Computed values

iron cobalt boride FeCoB [No. 46], ε$_{biax}$ = -1.5% in the (001) plane by PBEsol => magnetization M 0.9 μ_B/atom
ordered Al$_{1.5}$Ga$_{0.5}$S$_3$ [No. 146], ε_[0001] = +0.75%, uniaxial by PBE => strain energy per atom 0.461 meV per atom, stress along the uniaxial loading direction (positive for tension) 1.104 GPa